Calculated properties

* InNaO (P4/mmm, tetragonal): DFT (LDA) formation energy -1.09 eV/atom
* Pb<sub>2</sub>CoN<sub>2</sub> (I4/mmm, tetragonal): MACE-MPA-0 (machine-learned potential) (remark: not the ground state) atomic volume 16.7 Å3/atom
* CoFe (Cmmm), +0.5% uniaxial strain along [001]: DFT-PBE electronic density of states near the Fermi level (within about 0.2 eV) 0.861 states/eV per atom, avg. Fermi velocity v<sub>F</sub> 3.599 10⁵ m/s, electron spin polarization in an energy window around E<sub>F</sub> -61.21 %, largest atomic spin magnetic moment 2.531 Bohr magnetons; vs expt.: unstrained Fe0.5Co0.5 (B2, Pm-3m): ordered moment 3 μB (for Fe, ordered alloy, approximate value, polarised neutron diffraction)
* PbGe3Se4 (Cm), -1% biaxial strain in the (010) plane: DFT-PBEsol d<sub>max</sub> from Se to its first coordination shell 3.079 Å, relative change in the (010) interplanar spacing 0.530 %